Calculated properties

When ScAlGa₂N₄ [R3m, No. 160] (+1.6% biaxial strain parallel to (0001)) is calculated with PBE, the strain energy is 7.884 meV/atom and the average of the two in-plane principal stresses (tension taken as positive) is 7.951 GPa. We ran r2SCAN on Ga₃SbS₄ [I4/mmm, No. 139] (-3% biaxial strain parallel to (001)) and found that its strain energy is 17.34 meV/atom and its average of the two in-plane principal stresses (tension taken as positive) is -5.075 GPa. We ran PBE on thortveitite-type Mg₂As₂O₇ [C2/m, No. 12] (-1% biaxial strain parallel to (001)) and found that its strain energy is 1.269 meV/atom and its average of the two in-plane principal stresses (tension taken as positive) is -1.431 GPa. When KIn₂CP [P4mm, No. 99] (-2.25% biaxial strain parallel to (110)) is calculated with r2SCAN, the strain energy is 7.545 meV/atom and the average of the two in-plane principal stresses (tension taken as positive) is -2.087 GPa. When pyrochlore Pb₂Nb₂O₇ (-0.8% biaxial strain parallel to (001)) is calculated with PET-OMAD-S (machine-learned potential), the strain energy is 1.261 meV/atom and the average of the two in-plane principal stresses (tension taken as positive) is -1.866 GPa. When BaSrTi₂O₆ [Pmm2, No. 25] (ε = +2.25% along [100], all other strain components zero) is calculated with CHGNet 0.3.0 (machine-learned potential), the strain energy is 4.864 meV/atom and the uniaxial stress (tension positive) is 5.166 GPa. When zinc-blende AlAs [F-43m, No. 216] (+0.5% biaxial strain parallel to (001)) is calculated with CHGNet 0.3.0 (machine-learned potential), the strain energy is 0.005 meV/atom and the average of the two in-plane principal stresses (tension taken as positive) is 0.087 GPa. When ZrTa₇C₈ [I4/mmm, No. 139] (-2.4% biaxial strain parallel to (001)) is calculated with PBEsol, the strain energy is 36.02 meV/atom and the average of the two in-plane principal stresses (tension taken as positive) is -22.54 GPa. We ran SevenNet-0 (machine-learned potential) on RbKDy₂S₄ [C2/m, No. 12] (-3% biaxial strain parallel to (001)) and found that its strain energy is 14.60 meV/atom and its average of the two in-plane principal stresses (tension taken as positive) is -2.983 GPa. When Ba2ZrTiO6 [Fm-3m] (-1% biaxial strain in the (001) plane) is calculated with PBEsol, the strain energy is 3.133 meV/atom and the average of the two in-plane principal stresses (tension taken as positive) is -3.783 GPa. We ran MACE-MPA-0 (machine-learned potential) on NaLiBa₆N₂ [P-6m2, No. 187] (+1% biaxial strain parallel to (0001)) and found that its strain energy is 0.604 meV/atom and its average of the two in-plane principal stresses (tension taken as positive) is 0.219 GPa. When In2Ga3AlSb6 [P3m1] (+3% shear strain between [1-100] and [11-20]) is calculated with PBE, the strain energy is 2.105 meV/atom and the shearing stress (τ) is 0.748 GPa.